First-principles data

## Sr5Si2N6 (space group C2/c), (11-1) surface, ending in Sr over N
r²SCAN results
E<sub>CBM</sub> − E<sub>SS</sub> (lowest unoccupied surface state): 0.93 eV
isotropic surface stress f (tensile positive): 0.9 N/m

## barium zinc fluoride (Ba<sub>2</sub>ZnF<sub>6</sub>) (space group Cmce), (0 0 1)-oriented surface, top layer half a layer of F, then F
r²SCAN results
E<sub>CBM</sub> − E<sub>SS</sub> (lowest unoccupied surface state): 0.20 eV
isotropic surface stress f (tensile positive): 0.5 N/m

## Sr3Pt2O6 (space group C2/c), (010) surface, ending in Sr2O2 over Sr
r²SCAN results
E<sub>CBM</sub> − E<sub>SS</sub> (lowest unoccupied surface state): 0.23 eV
isotropic surface stress f (tensile positive): 2.5 N/m

## ordered Ga<sub>0.5</sub>Al<sub>0.5</sub>N(11-20) surface (space group P3m1), top layer GaAlN<sub>2</sub>, then GaAlN<sub>2</sub>
r²SCAN results
E<sub>CBM</sub> − E<sub>SS</sub> (lowest unoccupied surface state): 0.39 eV
isotropic surface stress f (tensile positive): -0.8 N/m

## barium lanthanum nickel oxide (BaLa<sub>2</sub>NiO<sub>5</sub>) (space group Immm), (0 1 1)-oriented surface, top layer half a layer of Ba, then O
r2SCAN+U results
E<sub>CBM</sub> − E<sub>SS</sub> (lowest unoccupied surface state): 0.25 eV
isotropic surface stress f (tensile positive): 0.4 N/m

## RbMgCl<sub>3</sub> (rubidium magnesium trichloride) (space group P6<sub>3</sub>/mmc), (10-10)-oriented surface, top layer half a layer of Rb<sub>2</sub>Cl<sub>2</sub>, then 2 Cl
r2SCAN+rVV10 results
E<sub>CBM</sub> − E<sub>SS</sub> (lowest unoccupied surface state): 0.18 eV
isotropic surface stress f (tensile positive): 0.1 N/m

## orthorhombic CuSrO<sub>2</sub>(0 0 1) surface, top layer CuSrO2, then CuSrO2
r²SCAN results
E<sub>CBM</sub> − E<sub>SS</sub> (lowest unoccupied surface state): 0.31 eV
isotropic surface stress f (tensile positive): 1.6 N/m

## ordered GaSb<sub>0.5</sub>P<sub>0.5</sub>(1 1 0) surface (space group I-42d), top layer Ga, then SbP
r²SCAN results
E<sub>CBM</sub> − E<sub>SS</sub> (lowest unoccupied surface state): 0.28 eV
isotropic surface stress f (tensile positive): 0.4 N/m

## lanthanum vanadium oxide (La<sub>5</sub>V<sub>2</sub>O<sub>12</sub>) (space group C2), (1 0 0)-oriented surface, top layer 2 La, then 4 O
r2SCAN+U results
E<sub>CBM</sub> − E<sub>SS</sub> (lowest unoccupied surface state): 0.13 eV
isotropic surface stress f (tensile positive): 0.4 N/m

## BaNiF<sub>4</sub> (barium nickel tetrafluoride) (space group Cmc2<sub>1</sub>), (1 1 0)-oriented surface, top layer F, then Ba
r2SCAN+U results
E<sub>CBM</sub> − E<sub>SS</sub> (lowest unoccupied surface state): 0.69 eV
isotropic surface stress f (tensile positive): 0.4 N/m

## SnB<sub>4</sub>S<sub>7</sub>(1 0 0) surface (space group Pmn2<sub>1</sub>), top layer half a layer of SnS, then BS<sub>2</sub>
r²SCAN results
E<sub>CBM</sub> − E<sub>SS</sub> (lowest unoccupied surface state): 0.71 eV
isotropic surface stress f (tensile positive): 0.1 N/m

## double perovskite Sc<sub>2</sub>MnNiO<sub>6</sub>(0 1 0) surface, top layer O, then O and Sc
r2SCAN+U results
E<sub>CBM</sub> − E<sub>SS</sub> (lowest unoccupied surface state): 0.70 eV
isotropic surface stress f (tensile positive): 1.0 N/m

## CaB<sub>2</sub>O<sub>4</sub> (calcium metaborate) (space group Pbcn), (0 0 1)-oriented surface, top layer O, then B
r²SCAN results
E<sub>CBM</sub> − E<sub>SS</sub> (lowest unoccupied surface state): 0.33 eV
isotropic surface stress f (tensile positive): 1.0 N/m

## BaY<sub>2</sub>CuO<sub>5</sub> (Y-211) (space group Pnma), (0 0 1)-oriented surface, top layer Cu, then 2 O
r²SCAN results
E<sub>CBM</sub> − E<sub>SS</sub> (lowest unoccupied surface state): 1.14 eV
isotropic surface stress f (tensile positive): 0.2 N/m

## perovskite yttrium orthochromite(0 0 1) surface, top layer 2 O, then O
r2SCAN+U results
E<sub>CBM</sub> − E<sub>SS</sub> (lowest unoccupied surface state): 0.68 eV
isotropic surface stress f (tensile positive): 1.5 N/m

## YNb3S6 (space group P63/mcm), (10-10) surface, ending in NbS2 over YNbS2
r²SCAN results
E<sub>CBM</sub> − E<sub>SS</sub> (lowest unoccupied surface state): 0.32 eV
isotropic surface stress f (tensile positive): 0.4 N/m